Calculated properties

LAK on r2SCAN geometries predicts that an O atom (of a hydroxyl; neighbours Ga at 1.89 Å (which has 4 O), Zn at 1.97 Å (4 O); H at 0.966 Å; 0.97 Å from the defect) at an O vacancy holding two H (charge +2; as one H on metal and a hydroxyl; the missing O was bonded to 2 Ga and 1 Zn; nearest metals Ga at 1.7 Å, Ga at 1.9 Å, In at 4.0 Å, Ga at 4.0 Å and Zn at 4.2 Å) in low-density amorphous InGaZnO4 (5.24 g/cm³) (remark: such values missed their lab check; a learned potential made the glass) has a quadrupole coupling C_Q of ¹⁷O of 7.45 MHz and a field-gradient asymmetry η of 0.85.